Calculated properties

Calculations on Cu thermal ALD on the Cu(111) surface with alternating Cu(hfac)(cod) and SiH(CH3)3 pulses, Cu(hfac)(cod) first (doses: 10 Pa for 2 s then 100 Pa for 10 s, with 5 s purges, cod: 1,5-cyclooctadiene, hfac: hexafluoroacetylacetonate) with a mean-field microkinetic model on optB88-vdW//rev-vdW-DF2 (worse than guessing on published processes) (remark: this model missed its lab check; the precursor already loosens a ligand as it lands; the model has no sink for the precursor's carbon, so any that stays limits growth; no growth of Cu, with solid C favoured; that may be false, as this functional puts deposition too far uphill) yield a net Cu deposition per ALD cycle at 400 °C of 0.00 atoms/nm².